Calculated properties

- tetragonal MgCr2O4 [I4_1/amd]: r2SCAN S-wave velocity of the polycrystalline material 4.134 km/s, ΘD (elastic) 633.2 K